Simulation summary

HSE06, of the electrons alone, at long wavelengths predicts that K2Pd(CN)4 (C2/m) has a birefringence δ of 0.227 and a refractive index n of 1.499.